Computed values

Compound & Space group & Theory & Result & lab value \\
\hline
rhombohedral ZrNbC$_{2}$ & No. 166 & r2SCAN meta-GGA & lowest zone-centre optic mode frequency (negative when imaginary) 162.0 cm^-1 & - \\
trigonal silicon diselenide & No. 164 & HSE06 hybrid DFT & calculated band gap E$_{g}$ 1.01 eV & SiSe2 (phase not stated): band gap = 2.4 eV \\